formula, space group, method, result
orthorhombic BaAu3Zn2, "Cmcm, #63", DFT (r2SCAN), product of resistivity and electron mean free path along the least favourable axis 32.2 ×10⁻¹⁶ Ω m²
rhombohedral Sc8CN3, "R-3m, #166", DFT (r2SCAN), "ε″ (interband, 3 eV) 6.1; ε″ (interband, 5 eV) 7.6"
TiMo3As4, Pm, DFT (r2SCAN), "ε″ (interband, 0.5 eV) 46; ε″ (interband, 0.75 eV) 38; ε″ (interband, 1 eV) 27; ε″ (interband, 1.25 eV) 30; ε″ (interband, 1.5 eV) 28; ε″ (interband, 2 eV) 19"
SrGa12O19, P63mc, DFT (r2SCAN), incompressibility 189 GPa